Computed values

At the HSE06-D3(BJ)//r²SCAN+rVV10 level, the reaction O-SiH2I* + N2O → O-SiHI(OH)* + N2 (oxidant's insertion; following O-H* + SiH2I2 → O-SiH2I* + HI; the grafted Si is bonded to one O of the surface) on (101) surface of α-cristobalite SiO2 with 4.9 Q³ silanols per nm² (simulation box cross-sectional area: 1.63 nm2) shows a lowest unoccupied level of the slab (after the step, with any gaseous product gone, relative to vacuum) of -1.39 eV.